Calculated properties

Compound	Case	Method	Remark	Initial-state contribution to the O 1s binding energy shift from the average over O atoms in the defect-free film [eV]	Change in the atom's initial-state O 1s binding energy on introducing the defect [eV]
non-crystalline InGaZnO4	O atom (bonded to 2 Ga and 1 Zn; 3.20 Å from the defect) at an O vacancy (charge 0; the missing O was bonded to 1 Ga and 2 Zn; nearest metals Zn at 1.8 Å, Zn at 2.4 Å, Ga at 3.5 Å, Zn at 3.6 Å and Zn at 3.6 Å)	r²SCAN	not checked against measurements; a learned potential made the glass; it may ionize in a larger cell; includes a lasting rearrangement of the glass; with the core hole its sign may differ	-0.04	-0.13
amorphous In-Ga-Zn oxide (In:Ga:Zn = 10:1:1)	O atom (bonded to 4 In; 3.34 Å from the defect) at an O vacancy holding two H (charge 0; as two H on metals; the missing O was bonded to 4 In; nearest metals In at 2.1 Å, In at 2.2 Å, In at 2.3 Å, In at 2.3 Å and In at 3.4 Å)	r²SCAN	not checked against measurements; a learned potential made the glass; with the core hole its sign may differ	-0.30	0.03